crystal	space group	system	method	remark	result
Al2SiTi	I-4m2, no. 119	at the lattice parameters of ZrAl2Si	DFT-r2SCAN	doubtful	ρ(300 K) 60 micro-ohm cm
NiAgCu2	P4mm	-	DFT-r2SCAN	-	formation energy per atom 0.1 eV per atom
CsS3Si	P-1, no. 2	+0.75% axial strain in the [100] direction	DFT-r2SCAN	without LO-TO splitting	highest Γ-point phonon frequency 558 cm-1
H6NaRuY	F-43m, no. 216	(111)-plane biaxial strain: -2.4%	DFT-PBEsol	-	strain energy Es 5.312 meV atom⁻¹; average in-plane stress (tensile positive) -3.976 GPa